Computed values

According to r2SCAN, Cu2Sc2SiGeSe8 in C2 has a harmonic mean of the directional hole effective masses of 2.105 m₀.
At the r2SCAN level, Al1 H6 Lu1 in R3̄m (pressurized to 8 GPa) (remark: doubtful) shows a harmonic mean of the directional hole effective masses of 0.445 m₀.
According to rVV10, C1 F1 N1 in Imm2 (pressurized to 2 GPa) has a harmonic mean of the directional hole effective masses of 2.538 m₀.
According to SCAN, Cl6 Ge1 Sr1 in Fm3̄m (remark: doubtful) has a harmonic mean of the directional hole effective masses of 2.207 m₀.
At the HSE06 level, H2 La1 Lu1 O2 S2 in Pm (remark: doubtful) shows a harmonic mean of the directional hole effective masses of 0.544 m₀.
According to r2SCAN, As3 Ga2 In3 P2 in Imm2 has a harmonic mean of the directional hole effective masses of 0.113 m₀.
According to MS0, Cd4 Pb1 Se2 Te3 in I4̄m2 has a harmonic mean of the directional hole effective masses of 0.971 m₀.
According to r2SCAN, Ag2Mo2O7 in P-1 (-2% biaxial strain in the (100) plane) has a harmonic mean of the directional hole effective masses of 1.958 m₀, an elastic strain energy of 2.880 meV/atom and an average in-plane normal stress (+ tensile, − compressive) of -1.731 GPa.
According to r2SCAN, Ga1 In3 S1 Se3 in Cm has a harmonic mean of the directional hole effective masses of 0.319 m₀.
At the PBEsol level, Au1 Cs3 P1 Rb2 Sb1 in R3m shows a harmonic mean of the directional hole effective masses of 0.875 m₀.
According to AM05, Ge1 S4 Zn3 in Pmm2 has a harmonic mean of the directional hole effective masses of 0.808 m₀.
At the PBEsol level, Pb3MgSe4 in I4/mmm (remark: doubtful: the gap is so narrow that the bands may be inverted) shows a harmonic mean of the directional hole effective masses of 0.083 m₀.
At the PBEsol level, Al2 Ge1 Se1 in I4̄2d (-0.8% (001) biaxial strain) shows a harmonic mean of the directional hole effective masses of 0.490 m₀, an elastic strain energy of 0.926 meV/atom and an average in-plane normal stress (+ tensile, − compressive) of -0.734 GPa.
At the r2SCAN level, Ba1 Bi4 O12 Sr1 in C2/m (remark: doubtful) shows a harmonic mean of the directional hole effective masses of 4.218 m₀.
According to TPSS, Ag1 Ga1 O8 Se2 in C2/m (remark: doubtful) has a harmonic mean of the directional hole effective masses of 3.753 m₀.
According to r2SCAN, Hf1 Pd1 S6 Zr1 in P1 (+2% biaxial strain parallel to (010), zero out-of-plane strain) has a harmonic mean of the directional hole effective masses of 0.875 m₀.
At the r2SCAN-L level, Ca1 I2 O2 Sr2 in C2/m shows a harmonic mean of the directional hole effective masses of 1.453 m₀.
According to PBEsol, sodium peroxide in P6₃/mmc (remark: doubtful) has a harmonic mean of the directional hole effective masses of 1.948 m₀.
At the SCAN level, Cd1 Mn1 S2 in Cm (remark: doubtful) shows a harmonic mean of the directional hole effective masses of 0.651 m₀.
At the r2SCAN level, Cd2 S1 Te4 Zn3 in R3m shows a harmonic mean of the directional hole effective masses of 0.250 m₀.
According to PBEsol, Cu1 Ga1 O6 Ti2 in R3 (-2.4% (101̄0) biaxial strain) (remark: doubtful) has a harmonic mean of the directional hole effective masses of 4.024 m₀.
At the TASK level, Cu2InGaS4 in I-42m (at 4.5 GPa) shows a harmonic mean of the directional hole effective masses of 0.516 m₀.
According to r2SCAN+rVV10, Cr1 S3 Si1 in R3̄ (remark: not the ground state) has a harmonic mean of the directional hole effective masses of 3.457 m₀ and a highest spin moment of any atom of 3.054 μ_B.
At the LDA level, Cs3 F4 Rb1 in Im3̄m (remark: doubtful) shows a harmonic mean of the directional hole effective masses of 1.780 m₀.
At the SOGGA11 level, red lead in Pbam (under uniaxial strain of +1% in the [100] direction, other dimensions fixed) shows a harmonic mean of the directional hole effective masses of 0.844 m₀.
At the HSE06 level, NiAs-type BaO in P63/mmc (at 8 GPa) (remark: doubtful: two programs disagree under PBEsol) shows a harmonic mean of the directional hole effective masses of 0.984 m₀.
At the r2SCAN+rVV10 level, carbon ditelluride in Pnma shows a harmonic mean of the directional hole effective masses of 0.581 m₀.
According to PBEsol+U, ScNaS2O8 in C2/m (remark: doubtful) has a harmonic mean of the directional hole effective masses of 3.140 m₀.
According to TASK, S2 Se2 Te2 W3 in P3m1 (pressurized to 0.5 GPa) has a harmonic mean of the directional hole effective masses of 1.019 m₀.
At the PBEsol level, Ag2 Al1 In1 S2 Te2 in C2 shows a harmonic mean of the directional hole effective masses of 0.207 m₀.
At the r2SCAN level, Ca1 Mn2 Nb1 O6 in P1 shows a harmonic mean of the directional hole effective masses of 2.155 m₀, a Hill-averaged shear modulus GH of 56.37 GPa, a Hill Young's modulus EH of 149.0 GPa, a highest spin moment of any atom of 4.216 μ_B, a Poisson's ratio (Voigt–Reuss–Hill average) of 0.322 and an isotropic aggregate VP of 6.720 km/s.
According to r2SCAN, zirconium germanate in I4₁/a (-0.5% (001) biaxial strain) (remark: doubtful) has a harmonic mean of the directional hole effective masses of 1.502 m₀.